DFT results

Within r2SCAN+rVV10, H2 adsorbed on TiN(111), with a full layer of O in the places of the next N, and H on one O in three, carrying the product of O-H* + Ru(EtCp)(NC4H4) → O-Ru(EtCp)* + pyrrole (0.93 nm² cell) (remark: not checked against measurements; the precursor's own reaction is doubtful) is found to have an adsorption energy for molecular (undissociated) adsorption, negative if favourable of -0.11 eV.
Within optB88-vdW//r2SCAN+rVV10, tetraisopropoxohafnium adsorbed on a full inhibitor layer of bis(dimethylamino)dimethylsilane (bound by SiMe2(NMe2)2 + H* → SiC4H12N* + C2H7N; 1.7 per nm²), less one molecule per cell, on a-HfO2 with a surface OH coverage of 6.7 per nm² (1.19 nm² cell) (remark: not checked against measurements; crowded by its periodic images; includes a rearrangement of the surface; one patch of a glass that a learned potential made) is found to have an adsorption energy for molecular (undissociated) adsorption, negative if favourable of -2.12 eV.